When AgZnPdF6 [#15] is calculated with r2SCAN, the average Bader volume of Ag is 19.2 Å³, the average Bader volume of Zn is 8.8 Å³, the average Bader volume of Pd is 12.9 Å³ and the average Bader volume of F is 14.2 Å³.

We ran r2SCAN on Sc3MgNi4 [#166] and found that its average Bader volume of Sc is 10.7 Å³, its average Bader volume of Mg is 5.7 Å³ and its average Bader volume of Ni is 20.8 Å³.

When Sc7Sn3N2 [#65] is calculated with r2SCAN, the average Bader volume of Sc is 11.9 Å³, the average Bader volume of Sn is 37.0 Å³ and the average Bader volume of N is 14.4 Å³.

When Mg6RhIn [R-3m] is calculated with r2SCAN, the average Bader volume of Mg is 7.7 Å³, the average Bader volume of Rh is 58.3 Å³ and the average Bader volume of In is 50.1 Å³.

We ran r2SCAN+U+rVV10 on TiGe2F8 [#12] and found that its average Bader volume of Ti is 6.5 Å³, its average Bader volume of Ge is 16.6 Å³ and its average Bader volume of F is 14.5 Å³.

When Ti2NbV2B6 [#65] is calculated with r2SCAN, the average Bader volume of Ti is 8.9 Å³, the average Bader volume of Nb is 10.9 Å³, the average Bader volume of V is 10.1 Å³ and the average Bader volume of B is 9.5 Å³.

We ran r2SCAN on SrAg2InF8 [#2] and found that its average Bader volume of Ag is 16.7 Å³, its average Bader volume of Sr is 16.3 Å³, its average Bader volume of In is 11.2 Å³ and its average Bader volume of F is 13.6 Å³.

We ran r2SCAN+rVV10 on Pd3VSe4 [#215] and found that its average Bader volume of Pd is 21.6 Å³, its average Bader volume of V is 10.2 Å³ and its average Bader volume of Se is 29.5 Å³.

We ran r2SCAN on ZnGa2Bi2 [#127] and found that its average Bader volume of Zn is 18.9 Å³, its average Bader volume of Ga is 20.4 Å³ and its average Bader volume of Bi is 31.7 Å³.

We ran r2SCAN on Cu2AgZn [#59] and found that its average Bader volume of Cu is 12.5 Å³, its average Bader volume of Ag is 16.5 Å³ and its average Bader volume of Zn is 12.3 Å³.

When Ni4PtZn5 [#123] is calculated with r2SCAN, the average Bader volume of Ni is 12.2 Å³, the average Bader volume of Pt is 17.5 Å³ and the average Bader volume of Zn is 11.0 Å³.

We ran r2SCAN+rVV10 on Cs3NpSe4 [Cmmm] and found that its average Bader volume of Cs is 40.5 Å³, its average Bader volume of Np is 20.6 Å³ and its average Bader volume of Se is 40.4 Å³.

When SrIrAs [#109] is calculated with r2SCAN, the average Bader volume of Sr is 17.9 Å³, the average Bader volume of Ir is 27.1 Å³ and the average Bader volume of As is 23.0 Å³.

We ran r2SCAN on Li3Cm(BO3)2 [#14] and found that its average Bader volume of Li is 3.1 Å³, its average Bader volume of Cm is 16.8 Å³, its average Bader volume of B is 1.6 Å³ and its average Bader volume of O is 16.5 Å³.

When RhPd2Pt [#194] is calculated with r2SCAN, the average Bader volume of Rh is 14.4 Å³, the average Bader volume of Pd is 14.3 Å³ and the average Bader volume of Pt is 16.2 Å³.

We ran r2SCAN on CaPdGe [#189] and found that its average Bader volume of Ca is 13.1 Å³, its average Bader volume of Pd is 23.8 Å³ and its average Bader volume of Ge is 21.9 Å³.

When ScTi2V [#123] is calculated with r2SCAN, the average Bader volume of Sc is 14.9 Å³, the average Bader volume of Ti is 19.5 Å³ and the average Bader volume of V is 20.8 Å³.

When alpha-triphosphorus pentanitride [#15] is calculated with r2SCAN, the average Bader volume of P is 3.5 Å³ and the average Bader volume of N is 17.5 Å³.

When LaCuSnSe3 [#62] is calculated with r2SCAN, the average Bader volume of La is 22.2 Å³, the average Bader volume of Cu is 14.3 Å³, the average Bader volume of Sn is 24.3 Å³ and the average Bader volume of Se is 29.9 Å³.

When YNb3(PO4)6 [#146] is calculated with r2SCAN, the average Bader volume of Y is 12.4 Å³, the average Bader volume of Nb is 8.9 Å³, the average Bader volume of P is 2.8 Å³ and the average Bader volume of O is 16.8 Å³.

When VIrB3 [#63] is calculated with r2SCAN, the average Bader volume of V is 8.4 Å³, the average Bader volume of Ir is 14.1 Å³ and the average Bader volume of B is 7.2 Å³.

We ran r2SCAN on Ba2LaVO6 [#225] and found that its average Bader volume of Ba is 23.4 Å³, its average Bader volume of La is 17.1 Å³, its average Bader volume of V is 6.1 Å³ and its average Bader volume of O is 13.7 Å³.

When BaWO3(SeO3) [#14] is calculated with r2SCAN, the average Bader volume of Ba is 24.2 Å³, the average Bader volume of W is 9.3 Å³, the average Bader volume of Se is 14.6 Å³ and the average Bader volume of O is 14.3 Å³.

When Y6NiPd [#26] is calculated with r2SCAN, the average Bader volume of Y is 24.6 Å³, the average Bader volume of Ni is 34.2 Å³ and the average Bader volume of Pd is 38.1 Å³.

When Ta4GaGe [#124] is calculated with r2SCAN, the average Bader volume of Ta is 16.8 Å³, the average Bader volume of Ga is 16.1 Å³ and the average Bader volume of Ge is 17.1 Å³.

When Cs2Ni3S4 [#69] is calculated with r2SCAN, the average Bader volume of Cs is 36.4 Å³, the average Bader volume of Ni is 13.8 Å³ and the average Bader volume of S is 26.4 Å³.

We ran r2SCAN+rVV10 on K6I5Br [#12] and found that its average Bader volume of K is 22.8 Å³, its average Bader volume of I is 62.1 Å³ and its average Bader volume of Br is 51.4 Å³.

We ran r2SCAN+U on Ca5FeO6 [#12] and found that its average Bader volume of Ca is 11.4 Å³, its average Bader volume of Fe is 11.1 Å³ and its average Bader volume of O is 15.0 Å³.

We ran r2SCAN+U on Na2FeGeF6 [#1] and found that its average Bader volume of Na is 8.3 Å³, its average Bader volume of Fe is 10.1 Å³, its average Bader volume of Ge is 14.7 Å³ and its average Bader volume of F is 15.5 Å³.

When Tl9ThTe6 [#87] is calculated with r2SCAN+rVV10, the average Bader volume of Tl is 29.6 Å³, the average Bader volume of Th is 24.1 Å³ and the average Bader volume of Te is 39.2 Å³.

When Hf3Ag2 [#139] is calculated with r2SCAN, the average Bader volume of Hf is 19.7 Å³ and the average Bader volume of Ag is 20.2 Å³.

We ran r2SCAN on Sc2AgGa2 [C2/m] and found that its average Bader volume of Sc is 12.6 Å³, its average Bader volume of Ag is 23.1 Å³ and its average Bader volume of Ga is 23.8 Å³.